Y2FeCo3 in P63/mmc, (10-10) surface, 13.2 Å film by DFT-r2SCAN → workfunction 2.79 eV
VPt3 in Pm-3m, (311) surface, 5.8 Å film by DFT-HSE06 (remark: doubtful) → workfunction 4.83 eV
(100) tetragonal AsScTe surface in P4/nmm, no. 129, 9.7 Å film by DFT (LDA) → workfunction 4.84 eV
(010) orthorhombic NiTi surface in Pnma, no. 62, 6.1 Å film by DFT-HSE06 → workfunction 4.35 eV
Mo4Nb4W3, (110) surface slab, about 9 Å thick (on the ordered crystal's own axes), with Co for the outermost W by DFT-r2SCAN (remark: doubtful) → workfunction 4.08 eV
Nb2AuC in R3m, (11-20) surface, 6.2 Å film by DFT-HSE06 → workfunction 3.39 eV
Co2Pt in C2/m, (100) surface, 3.9 Å film by DFT-r2SCAN → workfunction 4.64 eV
(100) tetragonal Au3Mn surface in I4/mmm, no. 139, 6.0 Å film by BEEF-vdW → workfunction 4.99 eV
YRhAu2 in I4/mmm, (100) surface, 4.0 Å film by mTASK → workfunction 3.01 eV
AlSiTa, (0001) surface slab, about 11 Å thick, with Ge for the outermost Al by MS0 → workfunction 4.12 eV
(100) orthorhombic AlPd2Sr surface in Pmmn, no. 59, 8.6 Å film by r²SCAN+rVV10 → workfunction 3.53 eV
V2MnPd8, (100) film, about 13 Å thick (on the ordered crystal's own axes) by HSE12s (remark: doubtful) → workfunction 4.00 eV
SrGa2Al in Pnma, (110) surface, 9.1 Å film by DFT-HSE06 → workfunction 3.48 eV
HfPtNiZn in I-4m2, (100) surface, 7.9 Å film by DFT-r2SCAN → workfunction 4.37 eV
(100) tetragonal CrFe3Ir4 surface in I4/mmm, no. 139, 9.3 Å film by BEEF-vdW (remark: doubtful) → workfunction 5.16 eV
CaIrGaAl in C2/m, (001) surface, 14.2 Å film by vdW-DF-cx → workfunction 3.75 eV
(100) tetragonal Cu2Pt2Y surface in I4/mmm, no. 139, 5.6 Å film by DFT-r2SCAN → workfunction 3.82 eV
(11-20) hexagonal BGaMo2 surface in P63/mmc, no. 194, 7.7 Å film by DFT-PBEsol → workfunction 4.16 eV
(110) cubic AgMgSn surface in F-43m, no. 216, 13.7 Å film by DFT (LDA) → workfunction 4.48 eV
CuRu, (11-20) surface slab, about 8 Å thick, with Mn for the outermost Ru by DFT (LDA) → workfunction 4.04 eV
tetragonal platinum monoboride (PtB) in I4/mmm, no. 139, (100) slab, 7.6 Å film by DFT-HSE06 → workfunction 5.06 eV
(110) orthorhombic IrRh3 surface in Pmmm, no. 47, 10.9 Å film by HSEsol+SOC → workfunction 5.31 eV
MoCoNi2, (001) film, about 8 Å thick ({0001} on the underlying hexagonal axes), with Ir for the outermost Co by DFT-HSE06 → workfunction 5.30 eV
N3ScZr2, (10-10) surface slab, about 11 Å thick ({211} on the underlying cubic axes), with O for the outermost N by DFT-r2SCAN → workfunction 3.66 eV
(110) tetragonal Hf2Nb2Zn surface in I4/mmm, no. 139, 7.0 Å film by DFT-HSE06 → workfunction 4.40 eV
WB, (100) film, about 10 Å thick by DFT-r2SCAN → workfunction 4.77 eV
TiCo2Se3 in P21/m, sheet, 2 layers by rVV10 → workfunction 5.06 eV
(010) orthorhombic Au3InMg2Y3 surface in Amm2, no. 38, 6.5 Å film by DFT-r2SCAN → workfunction 3.30 eV
SrNi2In2, (001) film, about 10 Å thick (on the ordered crystal's own axes), with Al for the outermost In by DFT-PBEsol → workfunction 4.06 eV
(11-20) trigonal In6Ni3Pd surface in P3m1, no. 156, 6.6 Å film by DFT-HSE06 → workfunction 4.35 eV
Ta5Mo2 in R-3m, (0001) surface, 6.5 Å film by DFT-HSE06 → workfunction 3.60 eV
(10-10) hexagonal Ga3RuZr2 surface in P63/mmc, no. 194, 9.0 Å film by DFT-PBEsol → workfunction 3.72 eV